1. Cu3Ba2O4F2 in I4/mmm: r2SCAN Ba phonon band center 95 cm^-1, Cu phonon band center 221 cm^-1, O phonon band center 383 cm^-1, F phonon band center 161 cm^-1
2. RbNF6 in R-3: r2SCAN Rb phonon band center 68 cm^-1, N phonon band center 572 cm^-1, F phonon band center 314 cm^-1
3. Zr(NH3)F4 in P-1: r2SCAN+rVV10 Zr phonon band center 244 cm^-1, N phonon band center 599 cm^-1, H phonon band center 1737 cm^-1, F phonon band center 313 cm^-1
4. RuFeY2O7 in Imma: r2SCAN+U Y phonon band center 163 cm^-1, Fe phonon band center 240 cm^-1, Ru phonon band center 255 cm^-1, O phonon band center 426 cm^-1
5. Mn2Sr3O7 in I4/mmm: r2SCAN+U Sr phonon band center 152 cm^-1, Mn phonon band center 318 cm^-1, O phonon band center 394 cm^-1
6. K2AsH in Cmcm: r2SCAN+rVV10 K phonon band center 103 cm^-1, As phonon band center 93 cm^-1, H phonon band center 924 cm^-1
7. TiCr2Sr3O9 in C2: r2SCAN+U Sr phonon band center 134 cm^-1, Cr phonon band center 320 cm^-1, Ti phonon band center 307 cm^-1, O phonon band center 406 cm^-1
8. monoclinic triiron tetraselenide: r2SCAN+rVV10 centroid of the phonon DOS 140 cm^-1, T_D derived from the average phonon frequency 269 K, largest phonon DOS gap 0 cm^-1, zero-point energy correction 26.1 meV/atom, constant-volume specific heat (Cv, 298 K) 0.346 J/(g K)